Simulation summary

B in place of one Ni atom 3.4 Å below the ferromagnetic Ni(100) surface
functional: rev-vdW-DF2
remark: this method missed its lab check on pure metals
B-for-Ni substitutional energy with μ(B) = E(BH₃, gas) − (3/2)E(H₂, gas) and μ(Ni) = E(FM bulk Ni) per atom: -0.41 eV
segregation energy E_seg with respect to the same type of site at a depth of 5.2 Å (negative if this site is favoured): 0.03 eV

Mo(110) with 3.6 F per nm² on its terrace, etch step *MoF3 + *F → MoF4(g) (the Mo is an adatom, and takes F from the terrace), 1.12 nm² cell
functional: r2SCAN+rVV10
remark: a structure isn't fully relaxed
net Bader charge on the reacting F atom at the saddle point: -0.75 e